{"compound": "RuCoSi₂", "space_group": "P4/mmm", "method": "SCAN", "formation energy per atom [eV atom⁻¹]": -0.54}
{"compound": "Hf2RuC", "space_group": "P63/mmc", "method": "r²SCAN", "formation energy per atom [eV atom⁻¹]": -0.65}
{"compound": "TaHfC2", "space_group": "P-3m1", "method": "GGA-PBEsol", "formation energy per atom [eV atom⁻¹]": -0.40}
{"compound": "TaTiC₂", "space_group": "R3̄m", "method": "GGA-PBEsol", "formation energy per atom [eV atom⁻¹]": -0.85}
{"compound": "Ti4V2CN", "space_group": "P-3m1", "method": "LDA", "remark": "doubtful: it includes the strain energy of another functional's geometry", "formation energy per atom [eV atom⁻¹]": -0.68}
{"compound": "NiMo", "space_group": "Pm3̄m", "method": "optB88-vdW", "formation energy per atom [eV atom⁻¹]": 0.26}
{"compound": "Mo₂ZrCN₂", "space_group": "P3m1", "method": "WC", "remark": "doubtful: it includes the strain energy of another functional's geometry", "formation energy per atom [eV atom⁻¹]": -0.63}
{"compound": "carbon dioxide", "space_group": "I4̄2d", "method": "MACE-MPA-0 (machine-learned potential)", "formation energy per atom [eV atom⁻¹]": -1.08}
{"compound": "WTiCSi", "space_group": "Pmm2", "method": "revTPSS", "remark": "doubtful: it includes the strain energy of another functional's geometry", "formation energy per atom [eV atom⁻¹]": -0.22}
{"compound": "TiSiC₂", "space_group": "R3m", "method": "GGA-PBE", "formation energy per atom [eV atom⁻¹]": -0.11}
{"compound": "carborundum", "space_group": "P6̄m2", "method": "r²SCAN", "formation energy per atom [eV atom⁻¹]": 1.12, "experiment": "SiC (3C, F-43m): formation enthalpy -0.325 eV/atom (298 K)"}
{"compound": "GaIn₂", "space_group": "Fm3̄m", "method": "WC", "formation energy per atom [eV atom⁻¹]": 0.05}
{"compound": "ZrTiC", "space_group": "R3m", "method": "rev-vdW-DF2", "formation energy per atom [eV atom⁻¹]": -0.67}
{"compound": "HfRh₃", "space_group": "Pm3̄m", "method": "MACE-MPA-0 (machine-learned potential)", "formation energy per atom [eV atom⁻¹]": -0.76}
{"compound": "TiWTaC", "space_group": "P6̄m2", "method": "PET-OMAD-S (machine-learned potential)", "formation energy per atom [eV atom⁻¹]": -0.30}
{"compound": "CuAg2Sn", "space_group": "Fm-3m", "method": "GGA-PBEsol", "formation energy per atom [eV atom⁻¹]": 0.09}
{"compound": "ZnHgSeTe", "space_group": "R3m", "method": "PET-OMAD-S (machine-learned potential)", "formation energy per atom [eV atom⁻¹]": -0.29}
{"compound": "HfMoN₂", "space_group": "P6̄m2", "method": "r²SCAN", "formation energy per atom [eV atom⁻¹]": -0.95}
{"compound": "HfScCo₄Si₄", "space_group": "Cmmm", "method": "GGA-PBEsol", "formation energy per atom [eV atom⁻¹]": -0.85}
{"compound": "WTaSi", "space_group": "Ima2", "method": "GGA-PBE", "formation energy per atom [eV atom⁻¹]": -0.34}
{"compound": "tetragonal calcium dicarbide", "method": "PET-OMAD-S (machine-learned potential)", "formation energy per atom [eV atom⁻¹]": 0.07, "experiment": "formation enthalpy -0.217 eV/atom (298 K)"}
{"compound": "NbMo", "space_group": "P4/nmm", "system": "2 + 2 superlattice", "method": "GGA-PBEsol", "formation energy per atom [eV atom⁻¹]": -0.09}
{"compound": "AgCuSn₂", "space_group": "P3m1", "method": "GGA-PBE", "remark": "doubtful: it includes the strain energy of another functional's geometry", "formation energy per atom [eV atom⁻¹]": 0.23}
{"compound": "Na₄H₃Cl", "space_group": "Pm3̄m", "method": "LDA", "formation energy per atom [eV atom⁻¹]": -0.72}